MACE-MPA-0 (machine-learned potential) predicts that BiAlSe3 (R3c) has a Voigt–Reuss–Hill shear modulus of 13.10 GPa, a Hill-averaged Young's modulus of 35.83 GPa, an elastic constant C11 of 72.99 GPa, an elastic constant C12 of 48.32 GPa, an elastic constant C13 of 28.00 GPa and an elastic constant C33 of 59.34 GPa.
SevenNet-0 (machine-learned potential) predicts that Ga2AlAs3 (C222_1) has a Voigt–Reuss–Hill shear modulus of 28.73 GPa, a Hill-averaged Young's modulus of 74.51 GPa, a highest Gamma-point phonon wavenumber of the calculated cell of 311.9 1/cm, an energy difference ΔE with respect to the I-4m2 ordered configuration of -2.568 meV per atom, an isotropic Poisson ratio (VRH) of 0.296 and a calculated Vickers hardness (empirical relation) of 4.339 GPa.
SevenNet-0 (machine-learned potential) predicts that GdAlO3 (P3m1) has a Voigt–Reuss–Hill shear modulus of 24.11 GPa, a Hill-averaged Young's modulus of 61.75 GPa, an elastic constant C11 of 183.7 GPa, an elastic constant C12 of 95.18 GPa, an elastic constant C13 of 29.09 GPa and an elastic constant C33 of 18.05 GPa. In the lab, GdAlO3 (perovskite, Pnma) shows a shear modulus of 120 GPa (isotropic aggregate value).
PET-OMAD-S (machine-learned potential) gives Cd2ZnS3 (P3m1) a Voigt–Reuss–Hill shear modulus of 20.87 GPa, a Hill-averaged Young's modulus of 56.44 GPa, an elastic constant C11 of 94.07 GPa, an elastic constant C12 of 46.88 GPa, an elastic constant C13 of 44.62 GPa and an elastic constant C33 of 114.2 GPa.
LDA predicts that Sr4As2O (I4/mmm) has a Voigt–Reuss–Hill shear modulus of 37.99 GPa, a Hill-averaged Young's modulus of 93.29 GPa, an elastic constant C11 of 127.2 GPa, an elastic constant C12 of 21.04 GPa and an elastic constant C13 of 27.10 GPa.
r2SCAN gives InF3 (R-3c) a Voigt–Reuss–Hill shear modulus of 22.44 GPa, a Hill-averaged Young's modulus of 51.48 GPa, an elastic constant C11 of 44.08 GPa, an elastic constant C12 of -3.70 GPa, an elastic constant C13 of 27.09 GPa and an elastic constant C33 of 77.06 GPa.
PET-OMat-S (machine-learned potential) gives LaCoAl2 (Cmmm) a Voigt–Reuss–Hill shear modulus of 23.70 GPa and a Hill-averaged Young's modulus of 63.28 GPa.
MACE-MPA-0 (machine-learned potential) predicts that CrTi2N3 (P-3m1) has a Voigt–Reuss–Hill shear modulus of 131.9 GPa, a Hill-averaged Young's modulus of 335.2 GPa, an elastic constant C11 of 429.5 GPa, an elastic constant C12 of 163.9 GPa, an elastic constant C13 of 159.4 GPa and an elastic constant C33 of 372.9 GPa.
MACE-MPA-0 (machine-learned potential) gives ZrCrNbN3 (Imm2) a Voigt–Reuss–Hill shear modulus of 71.24 GPa, a Hill-averaged Young's modulus of 192.9 GPa, an isotropic Poisson ratio (VRH) of 0.354, a speed of sound (longitudinal, polycrystalline) of 6.627 km/s, a speed of sound (shear waves, polycrystal) of 3.153 km/s and a Debye temperature from elastic constants of 478.6 K.
PET-OMat-S (machine-learned potential) gives Sr2CdP2 (Ibam) a Voigt–Reuss–Hill shear modulus of 21.52 GPa and a Hill-averaged Young's modulus of 55.82 GPa.
MACE-MPA-0 (machine-learned potential) predicts that ordered Hf0.5Zr0.5NbO4 (Pm) has a Voigt–Reuss–Hill shear modulus of 70.49 GPa and a Hill-averaged Young's modulus of 189.7 GPa.
PET-OMat-S (machine-learned potential) predicts that Ga4Al3N7 (R3m) has a Voigt–Reuss–Hill shear modulus of 114.1 GPa, a Hill-averaged Young's modulus of 281.8 GPa, an elastic constant C11 of 359.4 GPa, an elastic constant C12 of 102.2 GPa, an elastic constant C13 of 70.64 GPa and an elastic constant C33 of 390.7 GPa.
GFN1-xTB (tight binding) gives GeSn4 (R-3m) a Voigt–Reuss–Hill shear modulus of 18.31 GPa, a Hill-averaged Young's modulus of 49.87 GPa, an elastic constant C11 of 86.11 GPa, an elastic constant C12 of 46.40 GPa, an elastic constant C13 of 45.81 GPa and an elastic constant C33 of 91.94 GPa.
SevenNet-l3i5 (machine-learned potential) predicts that CoPdGe2Si2 (R-3m) has a Voigt–Reuss–Hill shear modulus of 14.44 GPa, a Hill-averaged Young's modulus of 41.38 GPa, an elastic constant C11 of 126.9 GPa, an elastic constant C12 of 100.1 GPa, an elastic constant C13 of 90.59 GPa and an elastic constant C33 of 115.5 GPa.
MACE-MPA-0 (machine-learned potential) predicts that pyrite-type IrO2 has a Voigt–Reuss–Hill shear modulus of 120.1 GPa, a Hill-averaged Young's modulus of 312.6 GPa, an energy difference ΔE vs. the rutile-type polymorph of 82.02 meV per atom, an isotropic Poisson ratio (VRH) of 0.301, a speed of sound (longitudinal, polycrystalline) of 5.885 km/s and a speed of sound (shear waves, polycrystal) of 3.139 km/s.
LDA gives h-WO3 (P6/mmm) a Voigt–Reuss–Hill shear modulus of 120.7 GPa, a Hill-averaged Young's modulus of 299.6 GPa, an elastic constant C11 of 405.2 GPa, an elastic constant C12 of 93.00 GPa and an elastic constant C13 of 31.80 GPa.
PBE predicts that InAs (Pa-3) has a Voigt–Reuss–Hill shear modulus of 25.52 GPa, a Hill-averaged Young's modulus of 65.07 GPa, an elastic constant C11 of 81.47 GPa, an elastic constant C12 of 31.52 GPa, an elastic constant C44 of 25.89 GPa and an isotropic Poisson ratio (VRH) of 0.275. Experiment gives InAs (F-43m) a shear modulus of 28 GPa, a Young's modulus of 74 GPa and a Poisson's ratio of 0.28 (polycrystal).
PET-OMAD-S (machine-learned potential) gives ZrNb2PdSi4 (Pm) a Voigt–Reuss–Hill shear modulus of 50.90 GPa and a Hill-averaged Young's modulus of 138.1 GPa.
r2SCAN gives SnOS (P2_13) a Voigt–Reuss–Hill shear modulus of 21.45 GPa, a Hill-averaged Young's modulus of 60.58 GPa, an elastic constant C11 of 142.6 GPa, an elastic constant C12 of 100.7 GPa and an elastic constant C44 of 21.79 GPa.
SevenNet-0 (machine-learned potential) gives Hg3SSeTe (P3m1) a Voigt–Reuss–Hill shear modulus of 8.35 GPa, a Hill-averaged Young's modulus of 23.37 GPa, an elastic constant C11 of 50.52 GPa, an elastic constant C12 of 31.12 GPa, an elastic constant C13 of 30.86 GPa and an elastic constant C33 of 62.29 GPa.
PBEsol predicts that InBPAs (R3m) has a Voigt–Reuss–Hill shear modulus of 45.89 GPa, a Hill-averaged Young's modulus of 116.2 GPa, an elastic constant C11 of 129.4 GPa, an elastic constant C12 of 48.27 GPa, an elastic constant C13 of 47.23 GPa and an elastic constant C33 of 216.7 GPa.
MACE-MPA-0 (machine-learned potential) gives L12 AlPt3 (lattice fixed to that of MnPt3) a Voigt–Reuss–Hill shear modulus of 84.38 GPa, a Hill-averaged Young's modulus of 225.2 GPa, an elastic constant C11 of 300.5 GPa, an elastic constant C12 of 190.4 GPa, an elastic constant C44 of 112.3 GPa and an isotropic Poisson ratio (VRH) of 0.335.
SevenNet-0 (machine-learned potential) predicts that AlNiCu (P3m1) has a Voigt–Reuss–Hill shear modulus of 43.85 GPa, a Hill-averaged Young's modulus of 119.6 GPa, an elastic constant C11 of 202.7 GPa, an elastic constant C12 of 110.2 GPa, an elastic constant C13 of 108.8 GPa and an elastic constant C33 of 265.0 GPa.
PBEsol predicts that Al8As7Bi (Pmm2) has a Voigt–Reuss–Hill shear modulus of 36.67 GPa, a Hill-averaged Young's modulus of 93.16 GPa, an isotropic Poisson ratio (VRH) of 0.270, a speed of sound (longitudinal, polycrystalline) of 5.315 km/s and a speed of sound (shear waves, polycrystal) of 2.983 km/s.
PET-OMAD-S (machine-learned potential) gives Ti3Mo4 (C2/m) a Voigt–Reuss–Hill shear modulus of 50.11 GPa, a Hill-averaged Young's modulus of 137.1 GPa, an isotropic Poisson ratio (VRH) of 0.368, a speed of sound (longitudinal, polycrystalline) of 5.436 km/s, a speed of sound (shear waves, polycrystal) of 2.486 km/s and a Debye temperature from elastic constants of 335.0 K.
PBEsol predicts that Al8P3NAs4 (R3m) (remark: doubtful) has a Voigt–Reuss–Hill shear modulus of 39.38 GPa, a Hill-averaged Young's modulus of 102.0 GPa, an elastic constant C11 of 138.8 GPa, an elastic constant C12 of 65.70 GPa, an elastic constant C13 of 43.13 GPa and an elastic constant C33 of 165.2 GPa.
MACE-MPA-0 (machine-learned potential) predicts that ordered ZnGa0.25Al1.75 (R3m) has a Voigt–Reuss–Hill shear modulus of 23.08 GPa, a Hill-averaged Young's modulus of 61.39 GPa, an elastic constant C11 of 96.00 GPa, an elastic constant C12 of 44.12 GPa, an elastic constant C13 of 40.36 GPa and an elastic constant C33 of 99.24 GPa.
SevenNet-0 (machine-learned potential) predicts that FeIrPtNi (P2/m) (remark: not the ground state) has a Voigt–Reuss–Hill shear modulus of 56.01 GPa, a Hill-averaged Young's modulus of 156.4 GPa, an isotropic Poisson ratio (VRH) of 0.396, a speed of sound (longitudinal, polycrystalline) of 4.556 km/s, a speed of sound (shear waves, polycrystal) of 1.887 km/s and a Debye temperature from elastic constants of 268.7 K.
GFN1-xTB (tight binding) predicts that ordered ZrS0.5Se1.5 (P3m1) (remark: doubtful: it relaxed to a cell whose proportions differ from the given one's by over 8%) has a Voigt–Reuss–Hill shear modulus of 16.03 GPa, a Hill-averaged Young's modulus of 42.64 GPa, an elastic constant C11 of 90.58 GPa, an elastic constant C12 of 28.14 GPa and an elastic constant C13 of 23.90 GPa.
SevenNet-l3i5 (machine-learned potential) predicts that BaAl4Si3 (P4/mmm) has a Voigt–Reuss–Hill shear modulus of 7.82 GPa, a Hill-averaged Young's modulus of 21.90 GPa, an elastic constant C11 of 48.84 GPa, an elastic constant C12 of 29.49 GPa, an elastic constant C13 of 33.43 GPa and an elastic constant C33 of 38.52 GPa.
MACE-MPA-0 (machine-learned potential) gives TaMoN2 (P-6m2) a Voigt–Reuss–Hill shear modulus of 147.1 GPa, a Hill-averaged Young's modulus of 390.9 GPa, an elastic constant C11 of 579.8 GPa, an elastic constant C12 of 265.5 GPa, an elastic constant C13 of 247.8 GPa and an elastic constant C33 of 757.3 GPa.
SevenNet-0 (machine-learned potential) gives RuNi3Ge4 (Pm) (remark: doubtful: it relaxed to a cell whose proportions differ from the given one's by over 8%) a Voigt–Reuss–Hill shear modulus of 24.76 GPa, a Hill-averaged Young's modulus of 69.97 GPa, an isotropic Poisson ratio (VRH) of 0.413, a speed of sound (longitudinal, polycrystalline) of 4.464 km/s, a speed of sound (shear waves, polycrystal) of 1.719 km/s and a Debye temperature from elastic constants of 240.5 K.